Benchmark for Ti3P-type Nb3Si (P42/n)

### Lattice constant a
| source | value | notes |
|---|---|---|
| expt. | 10.23 Å | Ti3P type |
| r2SCAN meta-GGA | 10.23 Å | calculated |